Calculated properties

We ran MACE-MPA-0 (machine-learned potential) on F4MnNi (Cmmm) (remark: without LO-TO splitting) and found that its highest phonon wavenumber at q = 0 (without LO–TO splitting) is 459 1/cm.
When L21 Cu2InLu is calculated with DFT-PBEsol, the N(E) within ~0.2 eV of E_F is 0.327 states/eV per atom and the Fermi velocity averaged over the Fermi surface is 7.238 10⁵ m/s.